crystal; system; method; remark; activation barrier from the adsorbed state [eV]; transition-state energy relative to the separated reactants [eV]
methylated amorphous SiO2 with 2.8 Si-CH3/nm² and 1.4 OH/nm² (model of SiOCH); "reaction BuCCH → C6H9* + H* (by C-H scission, opening one of the surface's Si-O bonds; BuCCH = 1-hexyne), 1.45 nm² supercell"; r2SCAN+rVV10; "this method missed its lab check on barriers; one patch of a glass that a learned potential made; the slab may have a lower form"; 2.48; 1.70